Computed values

r²SCAN with spin–orbit coupling predicts that orthorhombic NbPt2V (Cmmm) has an orbital moment of V with magnetisation in the [1 0.52 0] direction of 0.014 μ_B and an orbital moment of V with magnetisation in the [1 −0.93 0] direction of -0.003 μ_B.
DFT-r2SCAN predicts that hexagonal IrMg3 (P63/mmc) has an electric field gradient (EFG) V_zz at iridium nuclei of -3.46 ×10²¹ V/m², an asymmetry parameter η of the Ir EFG tensor of 0.00, a modulus of the iridium nuclear quadrupole coupling e²Qq/h of 68.2 MHz and a highest Ir NQR frequency of 34.1 MHz.
DFT-r2SCAN gives Zr3Ir2PtZn3 (P-62m) an electric field gradient (EFG) V_zz at iridium nuclei of 31.9 ×10²¹ V/m² and an asymmetry parameter η of the Ir EFG tensor of 0.00.
r²SCAN with spin–orbit coupling gives tetragonal CoZn (P4/mmm) a MAE per unit volume of -1.69 MJ/m³ and a magnetocrystalline anisotropy energy of -0.25 meV per magnetic atom.
DFT-r2SCAN gives cubic Ge6Os7U4 (Im-3m) an electric field gradient (EFG) V_zz at germanium nuclei of 0.15 ×10²¹ V/m², a modulus of the germanium nuclear quadrupole coupling e²Qq/h of 0.691 MHz and a highest Ge NQR frequency of 0.115 MHz.
DFT-r2SCAN predicts that tetragonal MnRu3V4 (P4/mmm) has a magnon stiffness of 3810 meV Å² and a micromagnetic exchange constant of 27 pJ/m.
DFT-r2SCAN predicts that monoclinic Cs2Np2O7Rb (P21) has a net magnetic moment μ of 0.00 μ_B/atom.
DFT-r2SCAN predicts that orthorhombic Ag4AuZn2 (Pbam) has an electric field gradient (EFG) V_zz at gold nuclei of 10.5 ×10²¹ V/m², an asymmetry parameter η of the Au EFG tensor of 0.11, a modulus of the gold nuclear quadrupole coupling e²Qq/h of 139 MHz and a highest Au NQR frequency of 69.7 MHz.